Calculated properties

* IrAl5 in R-3c, -1.6% (0001) biaxial strain: PET-OMat-S (machine-learned potential) V/N 15 Å3/atom